Formula	Space group	Method	ΘD (elastic) [K]
SnSi3C	Imm2	PET-MAD-S 1.6 (machine-learned potential)	503.4
W2GeSi3	P21/m	DFT-PBEsol	574.1
YHfNi2Al4	Amm2	DFT-PBEsol	451.9
Sc5As4Se	Immm	DFT-PBEsol	422.0
LaNi2SbN	Cmcm	DFT (r2SCAN)	343.4
Mg2HfTiP3N	C2/m	MACE-MPA-0 (machine-learned potential)	451.4
CuNi3Sn2Sb	Cm	DFT (r2SCAN)	306.4
Lu2AlGaC2	Pm	PET-MAD-S 1.6 (machine-learned potential)	433.2
SrBaCaNSb	Pmmm	PET-OMat-S (machine-learned potential)	295.0
B5P2AsBi2	P1	hybrid DFT (HSE06)	553.5
ordered InAs0.4Sb0.6	Cm	PET-MAD-S 1.6+D3(BJ) (machine-learned potential)	205.6
LaIrPd	Imma	DFT-PBEsol	256.0